* NiSi2(001)/Pca2_1-ZrO2(001)/NiSi2(001) junction in short circuit with Si termination of both electrodes, 8 cation planes thick, fluorite-type NiSi2 strained to fit the film, abrupt single-domain model, polarization counted from cubic fluorite, at the interface that the polarization points away from: r2SCAN+rVV10 (remark: not checked against measurements; the electrode is strained by up to 5.8%; an electrode reconstructed) distance between the film's outermost cation plane and the first electrode plane 2.85 Å, intralayer buckling of the electrode's 1st layer 0.07 Å, QTAIM charge per unit area on the closer half of the electrode 4.02 e/nm², average Bader charge per O atom in the film's outermost O layer -1.50 e, maximum O–cation rumpling at the film's termination (positive for O outward) 1.25 Å
* N2H4/Si(100)-p(2×2), clean surface with buckled dimers, molecular adsorption, coverage 0.85 nm⁻²: r2SCAN+rVV10 (remark: this method missed its lab check; at best metastable, as a reacted form is lower in r2SCAN+rVV10) adsorption energy E_ads (negative = exothermic) -1.89 eV
* V_O in an W(110)/a-Al2O3/W(110) stack with 6.2 extra O atoms per nm², interface 1, 1.3 Å from the electrode's outermost plane, site bonded to 1 Al and 3 W, 8.8×10¹³ /cm²: LAK (remark: one site in one model; unstable Bader basins) defect-to-electrode electron transfer (Bader charge analysis) 1.24
* reaction Mo(OH)* → Mo* + OH* on Mo/Si-terminated tetragonal MoSi2(110): harmonic transition-state theory on RPBE//rev-vdW-DF2 log10 of the forward rate constant in s⁻¹ at 200 °C -0.7, log10 of the forward rate constant in s⁻¹ at 300 °C 1.5, log10 of the forward rate constant in s⁻¹ at 400 °C 3.0, log10 of the backward rate constant in site⁻¹ s⁻¹ at 300 °C and unit coverages 10.6
* amorphous HfO2 with an unpassivated surface, etch step (*F)3(*O)2(*OH)HfF → the surface without it + HfF4(g) (HfF4 leaving; once the site has reacted with 4 HF), periodic surface cell, 1.19 nm² in area: HSE06-D3(BJ)//r2SCAN+rVV10 (remark: not checked against measurements; one patch of a glass that a learned potential made) net reaction energy after product desorption 3.71 eV
* tausonite (strontium titanate), point defect B_Ti: DD-RSH-CAM (remark: this method missed its lab check) (3+/−) charge transition level above the VBM 1.52 eV, (3+/−) charge transition level below the CBM 2.75 eV
* amorphous InGaZnO4 of low density (4.75 g/cm³), O atom (bonded to 3 In; 3.72 Å from the defect) at interstitial H (charge -1; as a hydroxyl; nearest metals Ga at 2.4 Å, Zn at 2.5 Å, In at 2.5 Å, Zn at 3.0 Å and In at 3.0 Å): HSE06 on r2SCAN geometries (remark: such values missed their lab check; a learned potential made the glass; it may ionize in a larger cell; metals trap two of the electrons, and in HSE06 such forms are almost never as stable as charge +1) ¹⁷O C_Q 4.79 MHz
* α-cristobalite SiO2(101) surface with a single-silanol density of 4.9 nm⁻², reaction O-MoCl4* + H2S → O-MoCl3(SH)* + HCl (co-reactant's ligand exchange; following O-H* + MoCl5 → O-MoCl4* + HCl; the grafted Mo is bonded to one O of the surface), slab model with a 1.63 nm² lateral cell: HSE06-D3(BJ)//r2SCAN+rVV10 with a ωB97M-V cluster correction (remark: r2SCAN+rVV10 missed its lab check on barriers) activation energy from the adsorbed state 0.72 eV, ΔE‡ measured from the infinitely separated reactants 0.06 eV, reverse barrier from the adsorbed products 0.46 eV, overall energy barrier including desorption (largest rise from any state to a later one) 0.74 eV
* gas-phase dissociative ionization e⁻ + Ta(O)Me → TaMe⁺ + O + 2 e⁻: PBE0-D3(BJ)//ωB97X-D3(BJ) (remark: not checked against measurements) reaction threshold energy from thermochemistry at 0 K 14.67 eV
* hydroxylated monoclinic ZrO2(-111) facet bearing 4.5 bridging OH groups per square nanometer, inhibitor layer of pyridine (bound by pyridine → pyridine*), 1.33 nm² supercell, coverage of 0.8 molecules/nm²: transition-state theory on optB88-vdW//r2SCAN+rVV10 (remark: r2SCAN+rVV10 missed its lab check on layers' densities and losses; this layer may not form) log10 k_des (k_des in s⁻¹) for desorption of the intact molecule at 150 °C 4.3, log10 k_des (k_des in s⁻¹) for desorption of the intact molecule at 250 °C 6.7, log10 k_des (k_des in s⁻¹) for desorption of the intact molecule at 350 °C 8.4, log10 k_des (k_des in s⁻¹) for desorption of the intact molecule at 450 °C 9.5
* fluorinated α-Al2O3 (0001) slab, 15.3 bridging F per nm², 4.4 O per nm² replaced by 2 F each, periodic surface cell, 1.37 nm² in area: r2SCAN+rVV10 (remark: a rebuilt layer, which a real surface needn't reach) Q_Bader (mean) of added F bound to 2 Al -0.89 e, r(F-Al), average bond length for added F atoms bonded to 2 Al 1.814 Å
* the gas-phase dissociative ionization e⁻ + SeOBr → SeBr + O⁺ + 2 e⁻: CCSD(T)//ωB97X-D3(BJ) (remark: not checked against measurements) reaction threshold energy from thermochemistry at 0 K 17.32 eV
* the reaction Rh(hfac)(CO)2* → Rh(CO)2* + hfac* on Rh(211), hfac: hexafluoroacetylacetonate: harmonic transition-state theory on rev-vdW-DF2 (remark: this method missed its lab check on barriers; DFT didn't follow the whole path) log10 of the forward rate constant in s⁻¹ at 200 °C 7.2, log10 of the forward rate constant in s⁻¹ at 300 °C 8.2, log10 of the forward rate constant in s⁻¹ at 400 °C 8.9, log10 of the backward rate constant in site⁻¹ s⁻¹ at 300 °C and unit coverages 4.9, log10 of the reactive sticking coefficient at 300 °C 0.0
* breakdown of CH3NH2 already adsorbed on ruthenium (10-11) into CH3* and NH2*: optB88-vdW//rev-vdW-DF2 (remark: not checked against measurements) ΔrE for separately adsorbed species -0.70 eV
* CH3Cl adsorbed on Al-terminated Al3Ta(110): r2SCAN+rVV10//rev-vdW-DF2 (remark: the same calculation in rev-vdW-DF2 missed its lab check) E_ads (negative if bound) -0.37 eV, E_f [CH4(g)/HCl(g)/H2(g) reference] 0.58 eV
* gaseous ZrFCl⁺, doublet, cation of: chlorofluorozirconium: ωB97X-D3(BJ) Hirshfeld partial charge on zirconium 1.23 e, Hirshfeld partial charge on fluorine -0.18 e, Hirshfeld partial charge on chlorine -0.05 e, Hirshfeld spin population ρ_spin(Zr) 0.98, Hirshfeld spin population ρ_spin(F) 0.01, Hirshfeld spin population ρ_spin(Cl) 0.02
* gas-phase dissociative electron attachment e⁻ + Ir(hfac)(cod) → Ir(cod) + hfac⁻, cod: 1,5-cyclooctadiene, hfac: hexafluoroacetylacetonato: r2SCAN-D4//ωB97X-D3(BJ) (remark: not checked against measurements) reaction threshold energy from thermochemistry at 0 K 1.47 eV
* gas-phase dissociation Ru(CO)4(SMe2) → Ru(CO)3(SMe2) + CO: B2GP-PLYP-D3(BJ)//ωB97X-D3(BJ) (remark: not checked against measurements) dissociation energy at 0 K 1.26 eV
* dissociation of adsorbed Mo(NH2)I into adsorbed Mo(NH)I and H on Mo/N-terminated β-Mo2N(001): rev-vdW-DF2 (remark: this method puts whole depositions too far uphill; the program warned about an electronic state) ΔrE for separately adsorbed species -0.05 eV
* SiF4_ad → SiF3_ad + F_ad on RhSi(011) (MnP-type, Si-terminated, axes b < a < c): RPBE//rev-vdW-DF2 (remark: not checked against measurements) ΔrE for separately adsorbed species -0.69 eV
* clean Cu(111), reaction Ru(EtCp)2 → C14H17Ru* + H* (by C-H scission; Ru(EtCp)2 = bis(ethylcyclopentadienyl)ruthenium) at a full inhibitor layer of butylphosphonic acid (bound by BuPO3H2 → PC4H10O3* + ½ H2; 5.4 per nm²), less one molecule per cell,, 1.48 nm² of surface per supercell: optB88-vdW//r2SCAN+rVV10 (remark: not checked against measurements; the inhibitors move aside, over an unknown barrier; the reference layer relaxed to a lower form) energy change of reaction from isolated reactants to adsorbed products 1.85 eV
* wurtzite Zn0.833Cd0.167O, 180° domain wall, (11-20) wall plane, inversion domain boundary of armchair type, one random atomic arrangement on 240 sites, no configurational averaging: PBEsol on r2SCAN+rVV10 geometries (remark: not checked against measurements) domain wall energy 170 mJ/m², mean energy barrier for one-step propagation of a planar domain wall 129 mJ/m²
* bare Ru(0001) versus methylated amorphous SiO2 (SiOCH model) with 2.8 Si-CH3 per nm² and 1.4 OH per nm², initial uptake of bis(ethylcyclopentadienyl)ruthenium after the inhibitor 1,2-ethanedithiol (100 Pa; a full layer wherever it stays), partial pressure of the precursor: 10 Pa: transition-state theory on r2SCAN+rVV10 (no better than guessing on published processes) (remark: this method missed its lab check on sticking probabilities; first steps on ideal surfaces, not a film's selectivity; one patch of a glass that a learned potential made; the limits are for a further step that takes 1 s or no time; the slab may have a lower form; this approach missed its lab check on selectivity; uptake on Ru(0001) is rough; uptake on SiOCH may be too high) lower limit of the common logarithm of the Ru(0001)-to-SiOCH uptake-rate ratio at 150 °C 10.9, log10(uptake rate on Ru(0001) / uptake rate on SiOCH) at 150 °C, upper limit 14.8
* gas-phase reaction ZrCp2Cl2 → ZrCp2Cl + Cl: r2SCAN-D4//PBE0-D3(BJ) (remark: not checked against measurements) ΔH_diss(298 K) of the bond 426.3 kJ mol⁻¹